DFT results

## CuZn₂F₆ (copper zinc fluoride) (#136)
r2SCAN results
remark: has imaginary modes
softest phonon mode frequency (negative if unstable): -31 cm-1
upper limit of the phonon spectrum: 544 cm-1